Calculated properties

At the MACE-MPA-0 (machine-learned potential) level, Au1 Ni1 Pd4 Sn4 in Pm (remark: without LO-TO splitting) shows a highest zone-center phonon of 210 cm-1.

According to PBEsol, As1 In6 N4 P1 in P3m1 (remark: without LO-TO splitting) has a highest zone-center phonon of 529 cm-1.